Computed values

| Formula | Symmetry | Case | Method | Remark | Result |
|---|---|---|---|---|---|
| ZrVSbO7 | P2/c, no. 13 | - | r²SCAN+rVV10 | - | calculated E_g^dir 3.28 eV |
| Pd10In7 | Cm, no. 8 | - | r²SCAN | - | enthalpy of formation -0.6 eV/atom |
| GeRuO4 | P21/c, no. 14 | - | r²SCAN | - | volumetric mass density 6.61 g/cm³; energy relative to the most stable decomposition products 3 meV/atom; E_coh 5.09 eV/atom |
| Mg3MnRu3Sb3O20 | Cmm2, no. 35 | - | r²SCAN | - | maximum magnetic moment on an individual atom 2.33 Bohr magnetons; magnetization 0.07 T |
| VTcO4 | I41md, no. 109 | - | r²SCAN+U | the magnetic order is undecided | maximum magnetic moment on an individual atom 1.59 Bohr magnetons; magnetization 0.74 T; magnitude of the spin polarization at the Fermi level 100 %; energy by which FM order is favored over the best competing order 0.0 meV per magnetic atom |
| Sn3Te2S10 | C2/m, no. 12 | - | r²SCAN+rVV10 | - | enthalpy of formation -0.3 eV/atom |
| SrTh2H6 | Immm | (051) surface | r²SCAN | - | surface energy σ 0.9 J m-2 |
| CoSc2VN4 | P-1, no. 2 | - | r²SCAN | - | maximum magnetic moment on an individual atom 1.98 Bohr magnetons; magnetization 0.00 T; energy by which FM order is favored over the best competing order -60 meV per magnetic atom |
| Ba2V5As5 | I4/m, no. 87 | - | PBEsol | - | volumetric mass density 5.95 g/cm³; energy relative to the most stable decomposition products 120 meV/atom; electronic density of states at the Fermi level N(E_F) 0.66 per eV per atom |
| Hf2Mn4Zn3C3 | C2/c, no. 15 | - | r²SCAN | - | volume 13 Å^3/atom |
| ScMo2N3 | C2/c, no. 15 | - | r²SCAN | - | calculated energy band gap 0.6 eV |
| Mg2CrAu | C2/m | - | r²SCAN | - | maximum magnetic moment on an individual atom 3.76 Bohr magnetons; magnetization 0.00 T; magnitude of the spin polarization at the Fermi level 0.00 %; energy by which FM order is favored over the best competing order -154 meV per magnetic atom |